First-principles data

* face-centered cubic zirconium (110), 14.2 Å thick film: hybrid DFT (HSE06) density of states within about 0.2 eV of the Fermi energy 1.037 states/eV per atom
* tetragonal ZrYAs (100) [P4/nmm, tetragonal], 8.1 Å thick film: DFT (r2SCAN) density of states within about 0.2 eV of the Fermi energy 1.100 states/eV per atom
* tetragonal MnNb2Si2 [P4/mbm, tetragonal]: BEEF-vdW (remark: not the ground state) density of states within about 0.2 eV of the Fermi energy 0.540 states/eV per atom, spin polarization near the Fermi level -7.50 %, highest spin moment of any atom 2.817 μB
* orthorhombic iron dinitride (010) [Pnnm, orthorhombic], 6.8 Å thick film: TM density of states within about 0.2 eV of the Fermi energy 0.484 states/eV per atom
* LaRuGe [P4/nmm], (100) surface, 4.3 Å film: DFT-PBEsol density of states within about 0.2 eV of the Fermi energy 0.987 states/eV per atom
* tetragonal Zr5Sc4 [I4/mmm, tetragonal]: hybrid DFT (HSE06) density of states within about 0.2 eV of the Fermi energy 1.021 states/eV per atom
* orthorhombic Ni4Ru (001) [Immm, orthorhombic], 18.6 Å thick film: DFT (r2SCAN) density of states within about 0.2 eV of the Fermi energy 1.349 states/eV per atom
* tetragonal RhLaP (110) [I41md, tetragonal], 4.3 Å thick film: DFT (r2SCAN) density of states within about 0.2 eV of the Fermi energy 0.614 states/eV per atom
* tetragonal Al4Cu5 (110) [I4/mmm, tetragonal], 5.6 Å thick film: r²SCAN+rVV10 (remark: doubtful) density of states within about 0.2 eV of the Fermi energy 0.347 states/eV per atom
* hexagonal Cu3Pt (0001) [P63/mmc, hexagonal], 4.2 Å thick film: hybrid DFT (HSE06) (remark: doubtful) density of states within about 0.2 eV of the Fermi energy 0.330 states/eV per atom
* tetragonal Al5Ni4Ta [P4/mmm, tetragonal]: HSE12s density of states within about 0.2 eV of the Fermi energy 0.274 states/eV per atom
* tetragonal Pt5Fe4V (110) [P4/mmm, tetragonal], 7.6 Å thick film: DFT-PBEsol (remark: doubtful) density of states within about 0.2 eV of the Fermi energy 1.068 states/eV per atom, spin polarization near the Fermi level -35.72 %, highest spin moment of any atom 3.135 μB
* monoclinic ZnRu2La6 (010) [C2/m, monoclinic], 7.8 Å thick film: DFT-PBEsol density of states within about 0.2 eV of the Fermi energy 1.116 states/eV per atom
* tetragonal ZnRhSr (100) [P4/nmm, tetragonal], 9.0 Å thick film: AM05 (remark: doubtful) density of states within about 0.2 eV of the Fermi energy 0.348 states/eV per atom
* orthorhombic Mn2LaSiN (100) [Cmcm, orthorhombic], 5.7 Å thick film: DFT (r2SCAN) (remark: not the ground state) density of states within about 0.2 eV of the Fermi energy 0.507 states/eV per atom, spin polarization near the Fermi level -10.27 %, highest spin moment of any atom 3.183 μB
* tetragonal ZnPtIrZr [I-4m2, tetragonal]: DFT-PBEsol density of states within about 0.2 eV of the Fermi energy 0.315 states/eV per atom, average electron speed at the Fermi level 7.284 10⁵ m/s
* trigonal Zn2Au2YSr (11-20) [P-3m1, trigonal], 6.8 Å thick film: DFT-PBEsol (remark: doubtful) density of states within about 0.2 eV of the Fermi energy 0.878 states/eV per atom
* Ag4CuIn [P4/mmm]: DFT (r2SCAN) density of states within about 0.2 eV of the Fermi energy 0.274 states/eV per atom
* tetragonal ZnIr5Nb4 [P4/mmm, tetragonal]: r²SCAN+SOC density of states within about 0.2 eV of the Fermi energy 0.786 states/eV per atom
* tetragonal Zn4Cu2La (101) [I4/mmm, tetragonal], 4.0 Å thick film: hybrid DFT (HSE06) density of states within about 0.2 eV of the Fermi energy 0.511 states/eV per atom
* monoclinic ZnMg3Ca (010) [P21/m, monoclinic], 4.3 Å thick film: r²SCAN+D3(BJ) (remark: doubtful) density of states within about 0.2 eV of the Fermi energy 0.690 states/eV per atom
* orthorhombic BiMoO4 (010) [Pnc2, orthorhombic], 5.4 Å thick film: DFT-PBEsol density of states within about 0.2 eV of the Fermi energy 0.513 states/eV per atom
* orthorhombic InCu3Au (001) [Imma, orthorhombic], 6.4 Å thick film: DFT-PBEsol density of states within about 0.2 eV of the Fermi energy 0.299 states/eV per atom
* monoclinic Zn3NiY (001) [P21/m, monoclinic], 13.0 Å thick film: hybrid DFT (HSE06) density of states within about 0.2 eV of the Fermi energy 0.522 states/eV per atom